1. Sc3In2N5 (No. 12): RPBE (remark: doubtful: it includes the strain energy of another functional's geometry) formation energy -0.81 eV per atom
2. Ca2ZrPbO6 (No. 123): DFT-PBEsol formation energy -2.39 eV per atom
3. InB3N3P (No. 156): SevenNet-l3i5 (machine-learned potential) (remark: doubtful: it includes the strain energy of another functional's geometry) formation energy 0.40 eV per atom
4. Cd2Hg3ZnTe6 (No. 156), P3m1 order with 30% unlike pairs: DFT-PBEsol formation energy -0.25 eV per atom
5. In3AsSb2 (No. 119): PET-MAD-S 1.6 (machine-learned potential) formation energy -0.27 eV per atom
6. Sr2HfNbO6 (No. 123): DFT-PBE (remark: doubtful: it includes the strain energy of another functional's geometry) formation energy -3.10 eV per atom
7. Ca2TiSnO6 (No. 123): MACE-MPA-0 (machine-learned potential) formation energy -2.72 eV per atom
8. Mn3PtRu2Sb3 (No. 156): DFT-PBEsol formation energy -0.04 eV per atom
9. Hf3Zr5N8 (No. 187), P-6m2 order with 38% unlike pairs: DFT-PBEsol (remark: doubtful: it includes the strain energy of another functional's geometry) formation energy -2.13 eV per atom
10. Na2VMn2O7 (P-1): PBE+U formation energy -2.11 eV per atom
11. In2PSb (No. 160): DFT-r2SCAN (remark: doubtful: it includes the strain energy of another functional's geometry) formation energy -0.24 eV per atom
12. Fe4PbGe6 (No. 121): DFT-PBE formation energy -0.01 eV per atom